Within r2SCAN+rVV10, the etch step (*Ge)GeH3 + HCl(g) → *GeH + GeH3Cl(g) (HCl breaking the last Ge-Ge back bond) on Ge(111) with a single hydrogen atom chemisorbed on each first-layer germanium atom (1.25 nm² surface cell) (remark: its k-points omit Γ, so the gap may be too wide) is found to have a vacuum-referenced energy of the slab's lowest unoccupied state after reaction and desorption of any volatile product of -3.20 eV.
Within PBEsol, the step along [1-12] on the (110) surface of iridium (Fm-3m) (vicinal (13 11 -1), 13.3 Å terraces, step height 1 ML, no reconstruction, Ir site with CN = 10 for r$_{cut}$ = 3.25 Å) is found to have an outward displacement from the bulk position normal to the vicinal surface of 0.03 Å, a mean signed deviation of bond lengths from their bulk values of -0.4 % and an occupied d-band center relative to the Fermi level of -3.40 eV.
Within PBEsol, the band of the symmetric C-H stretch of CH3 bonded to C (the lower in wavenumber of 2 such; one mode per cell) at the reacting site after the step ZnEt2 → ZnEt* + Et* on bare Rh(111) (1.0 nm² cell) (remark: not checked against measurements; the product may have lower forms) is found to have a per-cell infrared absorption intensity for light polarized normal to the surface of 9.8 km/mol.
Within HSE06, interstitial Ta in Zn4SeS3 (P-43m) (an ordered alloy, with the pure elements as reservoirs) (remark: a lower state may be missing; a hybrid suits this metal reservoir poorly; not checked against measurements) is found to have a formation energy for E$_{F}$ in the middle of the band gap of 3.73 eV, a preferred defect charge q with the electron chemical potential at mid-gap of 2 e, a formation energy E$_{f}$ of the defect with charge +3 for a Fermi level at the top of the valence band of 0.05 eV, a formation energy E$_{f}$ of the defect with charge +2 for a Fermi level at the top of the valence band of 0.69 eV, a formation energy E$_{f}$ of the defect with charge +1 for a Fermi level at the top of the valence band of 2.89 eV and a formation energy E$_{f}$ of the defect with charge -1 for a Fermi level at the top of the valence band of 8.15 eV.
Ti–O bond cleavage in Ti(OH)F$_{2}$-OTi(OH)$_{3}$ (a cluster model of TiO$_{2}$) by HF together with H$_{3}$O⁺ in aqueous solution (pathway via initial coordination of the entering group to the metal, an alternative to the lowest one located, 3 additional explicit waters, preassembled etchant at 1 mol/L) was studied in LC-ωPBE-D3(BJ)/SMD//B3LYP-D4 (remark: this method missed its lab check; the metal has fewer neighbors than in many solids, so may react far more easily than its film; the metal may hold too few waters; ωB97M-V's barriers on metals are below measured ones; forms with a further bridge, which can be much lower, were left out), where its overall free-energy barrier ΔG‡ (25 °C, largest climb from the reactants or any earlier minimum) equals 60.2 kJ/mol.
the antipolar Pbca phase of Hf$_{0.75}$Zr$_{0.25}$O$_{2}$ with La substituted on 6.25% of the cation sites and 1.56% of the O sites vacant for charge compensation (stress-free, Hf$_{23}$Zr$_{7}$La$_{2}$O$_{63}$ SQS supercell, one configuration) was studied in r2SCAN+rVV10, where its ECN(O) equals 3.4 and its average bond distance of O to its bonded neighbors equals 2.140 Å.
Within r2SCAN+rVV10, SiH3(NMe2) adsorbed on bare TiC(100) (coverage 0.82 per nm², intact) (remark: at best metastable, as a reacted form is lower in r2SCAN+rVV10) is found to have a shortest bond from adsorbate N to surface Ti of 2.44 Å, a shortest bond from adsorbate H to surface Ti of 1.96 Å, a shortest bond from adsorbate Si to surface C of 1.85 Å, a largest change in Si-H bond length on adsorption of 0.164 Å, a largest change in Si-N bond length on adsorption of 0.083 Å and a largest change in C-N bond length on adsorption of 0.021 Å.
Within r2SCAN molecular dynamics, the recoil ejection of W from the surface of (110) surface of tungsten, initially bare, with 3.5 oxygen atoms added per square nanometer (θ = 0° kick along the outward normal to W, 12.17 eV, anchored by 10 W-W and 1 W-O bonds, 1.15 Å below the highest atom, 0.85 nm² cell, 0 K, single trajectory) is found to have an outward z-displacement of W at time 15.54 fs of 0.54 Å, an outward z-displacement of W at time 32.35 fs of 1.08 Å, an outward z-displacement of W at time 47.31 fs of 1.51 Å, an outward z-displacement of W at time 68.31 fs of 2.05 Å, an outward z-displacement of W at time 89.31 fs of 2.51 Å and an outward z-displacement of W at time 116.31 fs of 3.01 Å.
Within HSE06 on r2SCAN+rVV10 geometries, scandium and molybdenum co-doped Hf$_{0.5}$Zr$_{0.5}$O$_{2}$, antipolar orthorhombic phase (Pbca), at 12.5% and 6.25% of cation sites, respectively (stress-free, Hf$_{13}$Zr$_{13}$Sc$_{4}$Mo$_{2}$O$_{64}$ SQS supercell, one configuration) (remark: not checked against measurements) is found to have a highest occupied state relative to that of the ferroelectric Pca2_1 phase (anion alignment) of -0.11 eV and an anion-aligned conduction band edge, with the polar Pca21 phase's conduction band edge as zero of -0.11 eV.
NO adsorbed on bare Al(111) (coverage 0.91 per nm², intact) was studied in rev-vdW-DF2 (remark: the same calculation in r2SCAN+rVV10 missed its lab check; at best metastable, as a reacted form is lower in r2SCAN+rVV10), where its adsorption energy E$_{ads}$ (negative = exothermic) equals -2.95 eV.
gas-phase abstraction from SiH(CH$_{3}$)$_{3}$ by atomic chlorine to form Si(CH$_{3}$)$_{3}$ and HCl was studied in r2SCAN-D4//ωB97X-D3(BJ) (remark: the same calculation in ωB97M-V missed its lab check on activation energies; the saddle lies below the separated products), where its H(TS) − H(separated reactants) at 298 K on the doublet (S = 1/2) surface equals -90.8 kJ/mol.
Within G0W0@ωB97X-D3(BJ)//ωB97X-D3(BJ), gaseous Ti(NH2)4 (name: tetraamidotitanium) (remark: not checked against measurements) is found to have a binding energy of occupied level 1, counted from the highest, with levels of like energy grouped of 9.1 eV, a binding energy of occupied level 2, counted from the highest, with levels of like energy grouped of 9.3 eV, a binding energy of occupied level 3, counted from the highest, with levels of like energy grouped of 10.0 eV, a binding energy of occupied level 4, counted from the highest, with levels of like energy grouped of 12.5 eV, a binding energy of occupied level 5, counted from the highest, with levels of like energy grouped of 13.0 eV and a binding energy of occupied level 6, counted from the highest, with levels of like energy grouped of 15.8 eV.